Calculated properties

HfZrO4 in P-4m2, +2% biaxial strain in the (001) plane; GW (G0W0@PBE); computed minimum direct band gap 5.547 eV